First-principles data

Ba6HfO8 (space group Fm-3m) was studied in r2SCAN, where its net spin moment equals 0.00 μ_B/atom. Within r²SCAN+rVV10, In2Ti3Cl8 (space group R3m) is found to have a net spin moment of 0.00 μ_B/atom. Within r2SCAN, Mn5Ga (space group Cmmm) is found to have a net spin moment of 0.00 μ_B/atom. CaMgS2 (space group Fd-3m) was studied in r²SCAN+rVV10, where its net spin moment equals 0.00 μ_B/atom. AuPt2Sn2Te2 (space group P-3m1) was studied in r2SCAN, where its net spin moment equals 0.00 μ_B/atom. BiTi2O4 (space group C2/c) was studied in r2SCAN, where its net spin moment equals 0.00 μ_B/atom. Within r²SCAN+rVV10, GaSb3O6(PO4)2 (space group R-3m) is found to have a net spin moment of 0.00 μ_B/atom. BaCaO4Ti (space group P21/c) was studied in r2SCAN, where its net spin moment equals 0.00 μ_B/atom.